## GaKH$_{4}$ (space group #216)
GAM results
theoretical bandgap: 4.55 eV

## NaAg4Cl5 (space group I4/mmm)
DSH+SOC results
theoretical minimum direct band gap: 5.319 eV

## AgTiZr$_{4}$ (space group #123)
GGA-PBEsol results
basal-plane ρλ: 10.87 10⁻¹⁶ Ω m²
ρ × λ parallel to the c axis: 25.96 10⁻¹⁶ Ω m²
Voigt-Reuss-Hill Poisson ratio ν$_{VRH}$: 0.346
longitudinal wave speed c$_{L}$ in a polycrystal: 4.642 km s⁻¹
isotropic aggregate V$_{S}$: 2.252 km s⁻¹
Θ$_{D}$ (elastic): 276.1 K

## Ni$_{2}$TiHfGe$_{4}$ (space group #99)
PET-OMat-S (machine-learned potential) results
atomic volume: 15.4 Å³/atom

## AlZnMgCa (space group #216), at 3 GPa
PET-MAD-S 1.6 (machine-learned potential) results
remark: without LO-TO splitting
highest-frequency Γ mode without LO–TO splitting: 273 1/cm

## GaCdInF$_{6}$ (space group #149), +1.2% biaxial strain in the (0001) plane
r²SCAN results
lowest optical phonon frequency at Γ (imaginary shown as negative): 52.44 1/cm
orientationally averaged electronic relative permittivity ε$_{r}$,∞: 2.654
orientationally averaged refractive index in the long-wavelength limit: 1.629
n$_{e}$ − n$_{o}$: -0.006

## RuMoWTa (space group #216)
r²SCAN results
theoretical bandgap: 0.00 eV

## AgCs$_{2}$Cl$_{7}$ (space group #139), +2.4% uniaxial strain along [001]
r²SCAN results
mean ε$_{trans}$: -0.175 %